Simulation summary

At the DFT-PBEsol level, Rh4Pt6NiRu [No. 2] shows a mass density of 17.17 g/cm³, an avg. NN distance r_NN of 2.637 Å, a lattice parameter a of 4.685 Å, a unit-cell parameter b of 5.396 Å, a lattice parameter c of 7.189 Å and an average nearest-neighbor distance at the 12-coordinate Pt site of 2.735 Å.
According to DFT-r2SCAN, ordered Mg0.25Zn0.75WSe4 [No. 5] has a mass density of 6.111 g/cm³, an avg. NN distance r_NN of 2.440 Å, a lattice parameter a of 12.43 Å, a unit-cell parameter b of 16.06 Å, a lattice parameter c of 7.376 Å and a β (conventional cell) of 125.0 deg.
At the DFT-HSE06 level, MgC4O4 [No. 141] shows a mass density of 2.209 g/cm³, an avg. NN distance r_NN of 1.328 Å, a lattice parameter a of 6.258 Å, a lattice parameter c of 10.47 Å and an average nearest-neighbor distance at the 4-coordinate Mg site of 2.027 Å.
At the DFT-r2SCAN level, SrAs2Se3S [No. 1] (P1 ordered phase, 41% dissimilar pairs) shows a mass density of 4.131 g/cm³, an avg. NN distance r_NN of 2.412 Å, a lattice parameter a of 7.046 Å, a unit-cell parameter b of 7.525 Å and a lattice parameter c of 8.465 Å.
At the DFT-PBEsol level, MnF3 [No. 221] (magnetic moments reversed on every other (111) plane) shows a mass density of 3.301 g/cm³ and an avg. NN distance r_NN of 1.916 Å. Experimentally, MnF3 (triclinic, distorted rhombohedral, P-1) has a density of 3.66 g/cm³ (powder, X-ray diffraction).
According to DFT-PBEsol, Au5YS4 [P-1] has a mass density of 9.379 g/cm³, an avg. NN distance r_NN of 2.354 Å, a lattice parameter a of 4.276 Å, a unit-cell parameter b of 6.867 Å, a lattice parameter c of 7.471 Å and an average nearest-neighbor distance at the 6-coordinate Y site of 2.769 Å.
According to DFT-HSE06, NaAgO2 [No. 47] has a mass density of 5.095 g/cm³, an avg. NN distance r_NN of 2.143 Å, a lattice parameter a of 2.886 Å, a unit-cell parameter b of 3.295 Å, a lattice parameter c of 5.582 Å and an average nearest-neighbor distance at the 10-coordinate Na site of 2.668 Å.
According to DFT-r2SCAN, CoN [F-43m] (+2% biaxial strain in the (110) plane) has a mass density of 6.356 g/cm³, an avg. NN distance r_NN of 1.824 Å, a min. N–1NN distance of 1.824 Å, a maximum distance from N to its first-shell neighbors of 1.850 Å and a strain component in the direction normal to (110) of -2.493 %.
According to r2SCAN+D3(BJ), C5H4Cl2OS2 [No. 15] has a mass density of 1.800 g/cm³, an avg. NN distance r_NN of 1.340 Å, a lattice parameter a of 14.52 Å, a unit-cell parameter b of 7.821 Å, a lattice parameter c of 7.293 Å and a β (conventional cell) of 106.6 deg.
According to DFT-r2SCAN, NbPtNi2Al4 [No. 160] has a mass density of 7.708 g/cm³, an avg. NN distance r_NN of 2.498 Å, a lattice parameter a of 4.128 Å, a lattice parameter c of 22.48 Å and an average nearest-neighbor distance at the 14-coordinate Nb site of 2.912 Å.
According to DFT-r2SCAN, Ga6NP3As2 [Pm] has a mass density of 4.830 g/cm³, an avg. NN distance r_NN of 2.241 Å, a lattice parameter a of 6.581 Å, a unit-cell parameter b of 3.806 Å, a lattice parameter c of 9.267 Å and a β (conventional cell) of 90.36 deg.
According to DFT-PBEsol, Ba2Cu2Cd2Te5 [No. 1] (P1 ordered phase, 59% dissimilar pairs) has a mass density of 6.293 g/cm³, an avg. NN distance r_NN of 2.773 Å, a lattice parameter a of 7.635 Å, a unit-cell parameter b of 9.114 Å and a lattice parameter c of 10.88 Å.